Calculated properties

[binary-encounter-Bethe (BEB) theory on G0W0 levels//ωB97X-D3(BJ)] gaseous SiH3(OAc), name: (acetato)silane (remark: not checked against measurements): electron-impact TICS at 12 eV = 0.0681 Å², electron-impact TICS at 15 eV = 0.921 Å², electron-impact TICS at 20 eV = 3.35 Å², electron-impact TICS at 30 eV = 7.25 Å², electron-impact TICS at 50 eV = 10.7 Å², electron-impact TICS at 70 eV = 11.6 Å²
[binary-encounter-Bethe (BEB) theory on G0W0 levels//ωB97X-D3(BJ)] gaseous SnMe3(OAc), name: (acetato)trimethyltin (remark: not checked against measurements): electron-impact TICS at 12 eV = 0.631 Å², electron-impact TICS at 15 eV = 2.44 Å², electron-impact TICS at 20 eV = 7.35 Å², electron-impact TICS at 30 eV = 14.4 Å², electron-impact TICS at 50 eV = 20.2 Å², electron-impact TICS at 70 eV = 21.5 Å²
[binary-encounter-Bethe (BEB) theory on G0W0 levels//ωB97X-D3(BJ)] gaseous SiH2MeCl, name: chloro(methyl)silane (remark: not checked against measurements): electron-impact TICS at 12 eV = 0.103 Å², electron-impact TICS at 15 eV = 1.22 Å², electron-impact TICS at 20 eV = 3.90 Å², electron-impact TICS at 30 eV = 7.53 Å², electron-impact TICS at 50 eV = 10.2 Å², electron-impact TICS at 70 eV = 10.5 Å²
[binary-encounter-Bethe (BEB) theory on G0W0 levels//ωB97X-D3(BJ)] gaseous BCl3(thf), name: trichloro(tetrahydrofuran)boron (remark: not checked against measurements): electron-impact TICS at 12 eV = 0.644 Å², electron-impact TICS at 15 eV = 3.29 Å², electron-impact TICS at 20 eV = 8.67 Å², electron-impact TICS at 30 eV = 16.6 Å², electron-impact TICS at 50 eV = 23.1 Å², electron-impact TICS at 70 eV = 24.4 Å²
[binary-encounter-Bethe (BEB) theory on Hartree-Fock orbitals with an ωB97M-V threshold] gaseous SnMe3(CF3), name: trimethyl(trifluoromethyl)tin (remark: not checked against measurements): electron-impact TICS at 12 eV = 0.316 Å², electron-impact TICS at 15 eV = 1.27 Å²
[binary-encounter-Bethe (BEB) theory on G0W0 levels//ωB97X-D3(BJ)] gaseous Pb(OH)4, name: tetrahydroxolead (remark: not checked against measurements; too low, as an outer core shell is left out): electron-impact TICS at 12 eV = 0.0266 Å², electron-impact TICS at 15 eV = 1.07 Å², electron-impact TICS at 20 eV = 3.38 Å², electron-impact TICS at 30 eV = 6.93 Å², electron-impact TICS at 50 eV = 10.3 Å², electron-impact TICS at 70 eV = 11.4 Å²
[binary-encounter-Bethe (BEB) theory on Hartree-Fock orbitals with an ωB97M-V threshold] gaseous NiF(OH), name: fluoro(hydroxo)nickel (remark: not checked against measurements): electron-impact TICS at 12 eV = 0.0147 Å², electron-impact TICS at 15 eV = 0.235 Å²
[binary-encounter-Bethe (BEB) theory on G0W0 levels//ωB97X-D3(BJ)] gaseous AcOEt, name: ethyl acetate (remark: not checked against measurements): electron-impact TICS at 12 eV = 0.143 Å², electron-impact TICS at 15 eV = 0.979 Å², electron-impact TICS at 20 eV = 3.70 Å², electron-impact TICS at 30 eV = 8.17 Å², electron-impact TICS at 50 eV = 12.3 Å², electron-impact TICS at 70 eV = 13.4 Å²
[binary-encounter-Bethe (BEB) theory on G0W0 levels//ωB97X-D3(BJ)] gaseous MnOCl, name: chlorooxomanganese (remark: not checked against measurements; spin-contaminated): electron-impact TICS at 12 eV = 0.105 Å², electron-impact TICS at 15 eV = 1.16 Å², electron-impact TICS at 20 eV = 3.06 Å², electron-impact TICS at 30 eV = 5.56 Å², electron-impact TICS at 50 eV = 7.74 Å², electron-impact TICS at 70 eV = 8.33 Å²
[binary-encounter-Bethe (BEB) theory on G0W0 levels//ωB97X-D3(BJ)] gaseous SnHBr3, name: tribromohydridotin (remark: not checked against measurements): electron-impact TICS at 12 eV = 0.642 Å², electron-impact TICS at 15 eV = 3.58 Å², electron-impact TICS at 20 eV = 8.06 Å², electron-impact TICS at 30 eV = 13.3 Å², electron-impact TICS at 50 eV = 16.6 Å², electron-impact TICS at 70 eV = 16.6 Å²
[binary-encounter-Bethe (BEB) theory on G0W0 levels//ωB97X-D3(BJ)] gaseous Al(CH2SiMe3)Cl2, name: dichloro(trimethylsilylmethyl)aluminium (remark: not checked against measurements): electron-impact TICS at 12 eV = 0.452 Å², electron-impact TICS at 15 eV = 3.30 Å², electron-impact TICS at 20 eV = 9.69 Å², electron-impact TICS at 30 eV = 18.2 Å², electron-impact TICS at 50 eV = 24.4 Å², electron-impact TICS at 70 eV = 25.3 Å²
[binary-encounter-Bethe (BEB) theory on G0W0 levels//ωB97X-D3(BJ)] gaseous TiF3(NH2), name: amidotrifluorotitanium (remark: not checked against measurements): electron-impact TICS at 12 eV = 0.0739 Å², electron-impact TICS at 15 eV = 0.348 Å², electron-impact TICS at 20 eV = 1.98 Å², electron-impact TICS at 30 eV = 4.82 Å², electron-impact TICS at 50 eV = 7.71 Å², electron-impact TICS at 70 eV = 8.90 Å²